When TaNbO5 (space group I4mm) is calculated with revPBE, the calculated minimum direct energy gap is 1.399 eV.
When ordered MoS1.25Se0.75 (space group P3m1, no. 156) (biaxial ε∥ = +2%, (0001) plane) is calculated with PBE+D3(BJ), the out-of-plane strain ε⊥ for the (0001) orientation is -0.700 %.
We ran PET-OMat-S (machine-learned potential) on BaIn2Al2 (space group Imm2, no. 44) and found that its GH is 16.28 GPa and its polycrystalline Young's modulus (Hill) is 43.29 GPa.
When monoclinic cobalt monogermanide (biaxial ε∥ = -1.2%, (001) plane) is calculated with DFT (PBEsol), the longest Ge bond length in the first coordination shell is 2.465 angstrom and the out-of-plane strain ε⊥ for the (001) orientation is 0.826 %.
When sinoite (disilicon dinitride oxide) (biaxial ε∥ = -2.4%, (001) plane) is calculated with DFT (PBEsol), the calculated minimum direct energy gap is 5.305 eV.
We ran DFT (PBEsol) on YbGeP2 (space group P3m1) (on the lattice of EuGeP2) (remark: doubtful) and found that its density of states N(E) averaged over approximately EF ± 0.2 eV is 0.312 states/eV per atom.
We ran DFT (PBE) on Pt2Ni2GeSi3 (space group Pm, no. 6) (ε_[100] = +2%, uniaxial) and found that its density of states N(E) averaged over approximately EF ± 0.2 eV is 0.275 states/eV per atom, its energy difference ΔE with respect to the unstrained lattice is 3.060 meV atom⁻¹ and its stress along the uniaxial loading direction (positive for tension) is 3.115 GPa.
We ran PBE+D3(BJ) on ordered AlAs0.5Sb0.5 (space group R3m, no. 160) and found that its hole eff. mass (directional harmonic avg.) is 0.203 mₑ, its GH is 34.90 GPa, its polycrystalline Young's modulus (Hill) is 87.83 GPa, its second-order elastic constant C11 is 112.6 GPa and its second-order elastic constant C12 is 36.56 GPa.
We ran EAM (force field) on TiNi3Al8 (space group C222, no. 21) (remark: doubtful: it relaxed to a cell whose proportions differ from the given one's by over 8%; without LO-TO splitting) and found that its highest Γ-point phonon frequency is 342 cm-1.
We ran DFT-LDA on ordered Ge1.5Si1.5N4 (space group Pm, no. 6) (-2.25% strain along [010], no Poisson relaxation) and found that its conduction-band effective mass is 0.62 mₑ.
When Fe5Co4Ni (space group R-3m) is calculated with DFT (PBEsol), the atomic volume is 11 Å³/atom.
We ran DFT (PBEsol) on ZnNi2O4 (space group Fd-3m, no. 227) and found that its density of states N(E) averaged over approximately EF ± 0.4 eV is 0.537 states/eV per atom, its spin polarisation near the Fermi level is 81.11 % and its largest atomic spin magnetic moment is 0.748 μB.
When chromium niobate (CrNbO4) (space group Cmmm, no. 65) is calculated with DFT (PBE), the magnetic moment is 0.5 Bohr magnetons per atom.
When ordered W0.25Mo0.75 (space group Cmmm, no. 65) (ε_[010] = -1.5%, uniaxial) is calculated with PET-OMAD-S (machine-learned potential) (remark: without LO-TO splitting), the highest Γ-point phonon frequency is 253 cm-1.
We ran PBE+D3(BJ) on ScNbSe4 (space group P-6m2, no. 187) (biaxial ε∥ = -1.2%, (0001) plane) and found that its out-of-plane strain ε⊥ for the (0001) orientation is 0.937 %.
We ran DFT-LDA on Ga2AlP2Sb (space group P3m1, no. 156) and found that its second-order elastic constant C44 is 38.34 GPa, its Hill-averaged Poisson ratio is 0.263, its empirically estimated Vickers hardness is 6.292 GPa, its polycrystalline longitudinal sound velocity is 5.472 km/s, its speed of sound (shear waves, polycrystal) is 3.102 km/s and its Debye temperature from elastic constants is 364.4 K.